When TiAlNb<sub>2</sub>O<sub>8</sub> [C222, #21] is calculated with DFT (r2SCAN), the density is 4.543 g/cm³, the mean distance to the nearest neighbour is 1.947 Å, the lattice constant a is 5.435 Å, the lattice constant b is 9.622 Å, the lattice constant c is 5.434 Å and the mean distance from Ti to its 6 nearest neighbours is 1.975 Å.

We ran DFT (r2SCAN) on VSi [Pnma, #62] and found that its density is 5.061 g/cm³, its mean distance to the nearest neighbour is 2.405 Å, its lattice constant a is 5.996 Å, its lattice constant b is 3.650 Å, its lattice constant c is 4.739 Å and its mean distance from the V site to its 7 nearest neighbours is 2.497 Å.

When HfIr<sub>2</sub>In [Fm-3m, #225] is calculated with DFT (r2SCAN), the density is 16.55 g/cm³, the mean distance to the nearest neighbour is 2.806 Å, the lattice constant a is 6.480 Å and the mean distance from the Hf site to its 8 nearest neighbours is 2.806 Å.

We ran DFT (r2SCAN) on LiCaAs [P-6m2] and found that its density is 3.139 g/cm³, its mean distance to the nearest neighbour is 2.709 Å, its lattice constant a is 4.264 Å, its lattice constant c is 4.095 Å and its mean distance from the Ca site to its 12 nearest neighbours is 3.202 Å.

We ran DFT (r2SCAN) on Pt2CuIn [Pmmm] and found that its density is 15.31 g/cm³, its mean distance to the nearest neighbour is 2.727 Å, its lattice constant a is 2.941 Å, its lattice constant b is 3.639 Å, its lattice constant c is 5.763 Å and its shortest distance from Pt to another atom is 2.705 Å.

We ran DFT (PBEsol) on tetragonal YMn2Si2 [I4/mmm] and found that its density is 5.601 g/cm³, its mean distance to the nearest neighbour is 2.464 Å, its lattice constant a is 3.844 Å, its lattice constant c is 10.23 Å and its mean distance from the Y site to its 16 nearest neighbours is 3.092 Å. In experiments on YMn2Si2 (I4/mmm), the density is 5.18 g/cm³ (ThCr2Si2 type, powder, 293 K, from lattice constants, neutron diffraction) and a = 3.943, c = 10.51 Å (ThCr2Si2 type, powder, 293 K, neutron diffraction).

We ran DFT (r2SCAN) on InLa<sub>2</sub>Zn<sub>3</sub>Al<sub>4</sub> [P-4m2, #115] and found that its density is 5.575 g/cm³, its mean distance to the nearest neighbour is 2.707 Å, its lattice constant a is 4.334 Å, its lattice constant c is 11.05 Å and its mean distance from the In site to its 4 nearest neighbours is 2.701 Å.

We ran r2SCAN+D3(BJ) on CaLi2S2 [P-3m1] and found that its density is 2.173 g/cm³, its mean distance to the nearest neighbour is 2.511 Å, its lattice constant a is 3.985 Å, its lattice constant c is 6.560 Å and its mean distance from the Li site to its first shell of neighbours is 2.430 Å.

We ran DFT (PBEsol) on Rb<sub>3</sub>As [Fm-3m, #225] and found that its density is 3.721 g/cm³, its mean distance to the nearest neighbour is 3.635 Å, its lattice constant a is 8.394 Å and its mean distance from the Rb site to its 8 nearest neighbours is 3.635 Å.

We ran DFT (r2SCAN) on BeMg3SeS3 [Cm] and found that its density is 2.501 g/cm³, its mean distance to the nearest neighbour is 2.303 Å, its lattice constant a is 14.52 Å, its lattice constant b is 3.895 Å, its lattice constant c is 6.812 Å and its β of the conventional cell is 117.6 °.

We ran DFT (r2SCAN) on MgY<sub>2</sub>Rh [P4/mmm, #123] and found that its density is 5.277 g/cm³, its mean distance to the nearest neighbour is 3.067 Å, its lattice constant a is 3.506 Å, its lattice constant c is 7.809 Å and its mean distance from the Rh site to its 8 nearest neighbours is 2.968 Å.

When Ta3MoSnP3 [Amm2] is calculated with DFT (r2SCAN), the density is 10.48 g/cm³, the mean distance to the nearest neighbour is 2.538 Å, the lattice constant a is 3.320 Å, the lattice constant b is 6.813 Å, the lattice constant c is 11.91 Å and the mean distance from the Sn site to its 6 nearest neighbours is 2.735 Å.

We ran hybrid DFT (HSE06) on Cd<sub>2</sub>Zn<sub>4</sub>S<sub>5</sub>Se [R3m, #160] and found that its density is 4.509 g/cm³, its mean distance to the nearest neighbour is 2.383 Å, its lattice constant a is 3.969 Å, its lattice constant c is 58.77 Å and its mean distance from the Cd site to its 4 nearest neighbours is 2.522 Å.

When Fe<sub>3</sub>Zn [P-6m2, #187] is calculated with DFT (r2SCAN), the density is 9.079 g/cm³, the mean distance to the nearest neighbour is 2.374 Å, the lattice constant a is 2.480 Å, the lattice constant c is 7.999 Å and the mean distance from the Fe site to its 12 nearest neighbours is 2.450 Å.

When Ni2CuPb [I4/mmm] is calculated with DFT (r2SCAN), the density is 11.74 g/cm³, the mean distance to the nearest neighbour is 2.651 Å, the lattice constant a is 3.924 Å, the lattice constant c is 7.132 Å and the mean distance from the Pb site to its 12 nearest neighbours is 2.692 Å.

We ran DFT (r2SCAN) on Sb<sub>2</sub>B<sub>3</sub>P<sub>4</sub>As [R3m, #160] and found that its density is 4.284 g/cm³, its mean distance to the nearest neighbour is 2.156 Å, its lattice constant a is 3.421 Å, its lattice constant c is 54.47 Å and its mean distance from the Sb site to its 4 nearest neighbours is 2.740 Å.

We ran rVV10 on SnPb<sub>2</sub>GeSe<sub>8</sub> [P2/m, #10] and found that its density is 5.814 g/cm³, its mean distance to the nearest neighbour is 2.652 Å, its lattice constant a is 7.631 Å, its lattice constant b is 4.286 Å, its lattice constant c is 11.31 Å and its β of the conventional cell is 107.1 °.

When Be<sub>2</sub>Cd<sub>3</sub>STe<sub>4</sub> [R3m, #160] is calculated with hybrid DFT (HSE06), the density is 5.287 g/cm³, the mean distance to the nearest neighbour is 2.548 Å, the lattice constant a is 4.265 Å, the lattice constant c is 53.70 Å and the mean distance from the Be site to its 4 nearest neighbours is 2.506 Å.

When CSi5 [Imm2] is calculated with DFT (r2SCAN), the density is 2.582 g/cm³, the mean distance to the nearest neighbour is 2.063 Å, the lattice constant a is 3.556 Å, the lattice constant b is 10.82 Å, the lattice constant c is 5.095 Å and the mean distance from the C site to its 4 nearest neighbours is 1.977 Å.

We ran DFT (r2SCAN) on TiNb<sub>2</sub>WN<sub>4</sub> [Pmm2, #25] and found that its density is 9.654 g/cm³, its mean distance to the nearest neighbour is 2.159 Å, its lattice constant a is 2.919 Å, its lattice constant b is 5.515 Å, its lattice constant c is 5.060 Å and its mean distance from the W site to its 6 nearest neighbours is 2.146 Å.

We ran DFT (r2SCAN) on Zr<sub>4</sub>CN<sub>3</sub> [Pm, #6] and found that its density is 6.251 g/cm³, its mean distance to the nearest neighbour is 2.131 Å, its lattice constant a is 5.756 Å, its lattice constant b is 3.332 Å, its lattice constant c is 6.107 Å and its β of the conventional cell is 108.2 °.

We ran DFT (r2SCAN) on Ga2Al2P3N [P3m1] and found that its density is 3.459 g/cm³, its mean distance to the nearest neighbour is 2.190 Å, its lattice constant a is 3.707 Å, its lattice constant c is 12.12 Å and its mean distance from the N site to its 4 nearest neighbours is 2.124 Å.

We ran DFT (r2SCAN) on tetragonal TiCrRu6 [P4/mmm] and found that its density is 10.79 g/cm³, its mean distance to the nearest neighbour is 2.612 Å, its lattice constant a is 5.370 Å, its lattice constant c is 3.769 Å and its mean distance from Ru to its 12 nearest neighbours is 2.679 Å.

We ran DFT (r2SCAN) on C40 NbGe<sub>2</sub> and found that its density is 8.155 g/cm³, its mean distance to the nearest neighbour is 2.669 Å, its lattice constant a is 4.980 Å, its lattice constant c is 6.774 Å and its mean distance from the Nb site to its 10 nearest neighbours is 2.799 Å. Measurements on it find a density of 8.2 g/cm³ (CrSi2 type, x-ray density) and a = 4.967, c = 6.784 Å (CrSi2 type).

We ran hybrid DFT (HSE06) on Cs<sub>2</sub>Ag<sub>2</sub>HfSe<sub>3</sub>S [P1, #1] and found that its density is 5.310 g/cm³, its mean distance to the nearest neighbour is 2.773 Å, its lattice constant a is 6.321 Å, its lattice constant b is 6.348 Å, its lattice constant c is 7.889 Å and its mean distance from Se to its 3 nearest neighbours is 2.653 Å.

We ran DFT (PBEsol) on TaMoC<sub>2</sub> [R3m, #160] and found that its density is 11.73 g/cm³, its mean distance to the nearest neighbour is 2.179 Å, its lattice constant a is 3.025 Å, its lattice constant c is 16.12 Å and its mean distance from the Mo site to its 6 nearest neighbours is 2.192 Å.

We ran r2SCAN+D3(BJ) on Cd<sub>2</sub>N<sub>2</sub>SeS<sub>5</sub> [P1, #1] and found that its density is 4.373 g/cm³, its mean distance to the nearest neighbour is 1.899 Å, its lattice constant a is 5.835 Å, its lattice constant b is 5.849 Å, its lattice constant c is 7.150 Å and its mean distance from Se to its nearest neighbour is 1.886 Å.

When PtAgCu<sub>3</sub> [R3m, #160] is calculated with DFT (r2SCAN), the density is 12.07 g/cm³, the mean distance to the nearest neighbour is 2.573 Å, the lattice constant a is 2.695 Å, the lattice constant c is 32.38 Å and the mean distance from the Pt site to its 12 nearest neighbours is 2.743 Å.

We ran DFT (r2SCAN) on TiMo<sub>2</sub> [Cmcm, #63] and found that its density is 8.461 g/cm³, its mean distance to the nearest neighbour is 2.655 Å, its lattice constant a is 3.134 Å, its lattice constant b is 13.31 Å, its lattice constant c is 4.512 Å and its mean distance from the Ti site to its 14 nearest neighbours is 2.919 Å.

When Nb<sub>2</sub>TaMo<sub>3</sub> [P4mm, #99] is calculated with DFT (PBEsol), the density is 11.10 g/cm³, the mean distance to the nearest neighbour is 2.744 Å, the lattice constant a is 3.187 Å, the lattice constant c is 9.639 Å and the mean distance from the Nb site to its 14 nearest neighbours is 2.957 Å.

When In4AlP4Bi [Imm2] is calculated with DFT (r2SCAN), the density is 5.090 g/cm³, the mean distance to the nearest neighbour is 2.555 Å, the lattice constant a is 4.219 Å, the lattice constant b is 4.220 Å, the lattice constant c is 30.02 Å and the mean distance from the Bi site to its 4 nearest neighbours is 2.828 Å.

When HfGa<sub>2</sub> [Cmcm, #63] is calculated with DFT (PBEsol), the density is 10.11 g/cm³, the mean distance to the nearest neighbour is 2.715 Å, the lattice constant a is 3.986 Å, the lattice constant b is 13.95 Å, the lattice constant c is 3.756 Å and the mean distance from the Hf site to its 12 nearest neighbours is 2.921 Å.